Compound  Case  Method  Remark  Result
the reaction Mo(Cp)* + H* → Mo* + CpH* on Mo/Si-terminated tetragonal MoSi2(110)  -  rev-vdW-DF2  this method missed its lab check; the saddle has no imaginary mode on a rigid slab; the saddle is only one stage's, and another may be higher; DFT didn't follow the whole path  activation barrier from the separately adsorbed reactants 2.17 eV
As(OH) + O⁻ channel of DEA to gaseous AsO(OH)  -  B2GP-PLYP-D3(BJ)//ωB97X-D3(BJ)  not checked against measurements  thermochemical threshold energy at 0 K 4.23 eV
atomic O on the Ni-terminated δ-Ni2Si(100) surface  axes b < a < c, the most weakly bound atom of an adsorbed layer of 9.6 O atoms/nm² (5 per cell), with the others left on the surface, most stable site  rev-vdW-DF2  metastable, as a structure with another adatom moved lies lower  vibrational frequency of O in the fixed host (lowest of three modes) 164 cm⁻¹; vibrational frequency of O in the fixed host (middle of three modes) 491 cm⁻¹; vibrational frequency of O in the fixed host (highest of three modes) 770 cm⁻¹
adlayer of SiCl on Si-terminated PtSi(011) (axes b < a < c)  lateral cell area: 1.58 nm²  r2SCAN+rVV10//rev-vdW-DF2  not checked against measurements  mean formation energy per adsorbate (0.6 per nm², against SiH4(g), HCl(g) and H2(g)) -1.21 eV; mean formation energy per adsorbate (2.5 per nm², against SiH4(g), HCl(g) and H2(g)) -1.40 eV; mean formation energy per adsorbate (3.8 per nm², against SiH4(g), HCl(g) and H2(g)) -1.36 eV; mean formation energy per adsorbate (6.3 per nm², against SiH4(g), HCl(g) and H2(g)) -1.34 eV; mean formation energy per adsorbate (8.2 per nm², against SiH4(g), HCl(g) and H2(g)) -1.26 eV; mean formation energy per adsorbate (8.9 per nm², against SiH4(g), HCl(g) and H2(g)) -1.19 eV
isolated neutral Sr–In diatomic system  most stable electronic state found  scalar-relativistic r2SCAN  -  energy of the next electron configuration found above the lowest (0.3 Å apart) 0.17 eV; energy of the next electron configuration found above the lowest (0.35 Å apart) 0.27 eV; energy of the next electron configuration found above the lowest (0.4 Å apart) 0.20 eV; energy of the next electron configuration found above the lowest (0.45 Å apart) 0.92 eV; energy of the next electron configuration found above the lowest (0.5 Å apart) 0.57 eV; energy of the next electron configuration found above the lowest (0.6 Å apart) 0.18 eV
bare, unpassivated NiSi(010) (space group No. 62, Pnma setting, b shortest)  Ge atom (bonded to 3 H, and to 2 Ni of the surface) of intact adsorbed GeH4, adsorbate coverage of 0.89 per nm²  PBEsol ΔSCF on r2SCAN+rVV10 geometries  its lab check passed, but had no case like this; the thin slab distorts; the surface is metastable, as it has a lower form; partly dissociated, with a bond stretched by over 18%; a 3p hole stands in for the 3d one; at best metastable, as a reacted form is lower  core-level Ge 3d5/2 binding energy (from the Fermi level, calibrated to one measured line) 29.90 eV
ClF4⁺ + F dissociation pathway of isolated ClF5⁺  -  ωB97M-V//ωB97X-D3(BJ)  not checked against measurements  dissociation energy at 0 K 0.14 eV
gas-phase dissociative ionization e⁻ + Sb(OEt)2 → Sb(OEt) + OEt⁺ (rearranged) + 2 e⁻  -  B2GP-PLYP-D3(BJ)//ωB97X-D3(BJ)  not checked against measurements  thermochemical threshold energy at 0 K 9.15 eV
gaseous SiHF⁺  doublet, cation of: fluorosilylene  ωB97X-D3(BJ)  -  Hirshfeld charge on the Si atom 0.99 e; Hirshfeld charge on the H atom 0.08 e; Hirshfeld charge on the F atom -0.07 e; Hirshfeld spin population on the Si atom 0.74; Hirshfeld spin population on the H atom 0.19; Hirshfeld spin population on the F atom 0.07
aqueous oxidation of the Si-Ge bond of Si(GeH3)(OH)2-GeH3 (a cluster model of SiGe) by peracetic acid with HF  microsolvated by 3 additional waters, 1 M etchant with its components preassociated, oxidation via a stepwise route  ωB97M-V/SMD//B3LYP-D4  this method missed its lab check; ωB97M-V's barriers for Ge and SiGe are far above those from measured etch rates  gas-phase electronic part of the Gibbs energy barrier at 25 °C 17.2 kJ/mol; continuum solvation part of the Gibbs energy barrier at 25 °C -2.2 kJ/mol; zero-point part of the Gibbs energy barrier at 25 °C 7.4 kJ/mol; thermal enthalpy part of the Gibbs energy barrier at 25 °C -2.2 kJ/mol; entropic (-TΔS) part of the Gibbs energy barrier at 25 °C 61.3 kJ/mol
bare cubic TaN(100), distorted  Cl atom (bonded to Ta of the surface) of reacted SiMe3Cl (split into C3H9Si (on Ta) and Cl (on Ta)), coverage 0.65 per nm²  r2SCAN ΔSCF on r2SCAN+rVV10 geometries  not checked against measurements; the thin slab distorts; the surface is metastable, as it has a lower form; the slab is probably too thin, so it may be 0.4 eV off; other products may be lower  core-level Cl 2p3/2 binding-energy shift (relative to Cl bonded to Si in gaseous SiMe3Cl, after adding the adsorbate-free surface's work function) -3.57 eV; initial-state part of the Cl 2p3/2 shift (relative to Cl bonded to Si in gaseous SiMe3Cl, after adding the adsorbate-free surface's work function) -1.03 eV; final-state (screening) part of the Cl 2p3/2 shift (relative to Cl bonded to Si in gaseous SiMe3Cl, after adding the adsorbate-free surface's work function) -2.54 eV
4-layer stack of WSi2N4 in AbBcBbA BcCaCcB AbBcBbA BcCaCcB stacking  stacking order: bottom → top, anions: uppercase  DFT (LDA)  not checked against measurements; the LDA lacks long-range dispersion  interlayer binding energy (per interface) 9.83 meV/Å²